DFT results

Q: What does PBEsol on r2SCAN geometries give for Ir migration by the vacancy mechanism in NbN (P-6m2) (on Nb's site, paired with a vacancy of Nb) (remark: the same calculation in r2SCAN missed its lab check)?
A: The Ea for diffusion at constant cv is 2.11 eV.

Q: What does rev-vdW-DF2 give for F* on Si-terminated Mo3Si(110) (adsorbate density 10.3 F nm⁻² (7/cell), lowest-energy position of the weakest-bound atom, remaining adsorbates on the surface) (remark: metastable, as a structure with another adatom moved lies lower)?
A: The ν_min(F) (lowest of 3 modes, fixed host) is 151 cm⁻¹, the intermediate frequency among the three frozen-host vibrational modes of the fluorine atom is 170 cm⁻¹ and the F vibrational frequency (highest of three modes, frozen lattice) is 560 cm⁻¹.

Task: estimate the r2SCAN on HSE06 geometries result for a H–H defect pair (H(i)–H(i)) in zincblende boron nitride (charge state +1, total spin 1/2, approximate point group C3v) (remark: this charge is never the stable one).
Answer: combined contribution of all boron atoms to the net spin magnetisation 0.26 electrons, combined contribution of all hydrogen atoms to the net spin magnetisation 0.34 electrons and combined contribution of all nitrogen atoms to the net spin magnetisation 0.41 electrons

Task: estimate the HSE06 ΔSCF on r2SCAN+rVV10 geometries result for an O atom (in C2H3O2; bonded to C, and to Zn of the surface; one of 2 alike) of the adsorbed product of the step OH* + AcOH → OAc* + H2O on (0001)-oriented wurtzite-phase ZnO, surface-hydroxylated to 5.6 bridging OH groups/nm² (coverage 0.92 × 10¹⁴ cm⁻²) (remark: not checked against measurements; the slab has an unscreened polarization field; the product may have lower forms).
Answer: O 1s BE shift (reference: O attached to C in AcOH vapor) -3.16 eV